* As2Se3 [P-3m1]: rev-vdW-DF2 shear modulus (Hill average) 19.66 GPa, Young's modulus (Hill average) 50.51 GPa, elastic constant C11 101.5 GPa, elastic constant C12 29.66 GPa, elastic constant C13 17.98 GPa; vs experiment: As2Se3 (amorphous): shear modulus = 8 GPa; As2Se3 (amorphous, glass): Young's modulus = 18.3 GPa
* trigonal BiInAu2Pd [P3m1]: HSE calculated band gap 0.00 eV